First-principles data

SG4 gives the tetragonal Y₃CuZn₂(101) surface (#123) (9.9 Å slab) a computed band-gap energy of 0.00 eV.

BLYP predicts that cubic KNa₂GaH₆ (#225) (remark: doubtful: it includes the strain energy of another functional's geometry) has a formation energy per atom of -0.02 eV per atom.

MACE-MPA-0 (machine-learned potential) gives triclinic Cd₂BiSbAs₂O₁₀ (#1) a B0 of 41 GPa.

PBEsol predicts that V(Sc)⁰ (site 1 of 3) in monoclinic Sc₃InAl₄N₈ (#8) (32-atom simulation cell, with respect to the elemental phases) has a formation enthalpy of 8.52 eV.

LDA predicts that an ultrathin sheet of monoclinic PbGe₂Br₆ (#12) (3-layer slab) has an EA of 4.62 eV.

MS1 gives V(Se)⁰ (next to 3 Al) in a sheet of InAlSe₃ (45-site supercell) (remark: doubtful) an EA of 5.59 eV.

HISS gives V(Cu)⁰ (site 3 of 3) in tetragonal Sr₂Cu₄GeAs₃ (#115) (30-site supercell) a density of electronic states g(E) within roughly 0.4 eV on either side of the Fermi level of 0.259 states/eV per atom.

MACE-MPA-0 (machine-learned potential) gives Li(Ga) (site 1 of 3) in tetragonal Sr₂Pd₃AuGa₄ (#115) (1 out of 16) a substitution energy E_sub of 0.24 eV.

OFR2 gives Lu2Sc2HfN4 (Cm) (remark: doubtful: it includes the strain energy of another functional's geometry) an enthalpy of mixing ΔH_mix from the I4/m end members Sc₄HfN₄ and Lu₄HfN₄ of 14.52 meV per atom.

PBEsol gives the (11-20) surface of CrV2MoN4 (P3m1) (5.5 Å film) an E_surf of 2.92 J/m².

HSE06 gives Cu(Ge) in scheelite HfGeO₄ (1 out of 4) a substitution energy E_sub of 7.25 eV.

HISS gives tetragonal Ti₄IrCo (#123) a computed band-gap energy of 0.00 eV.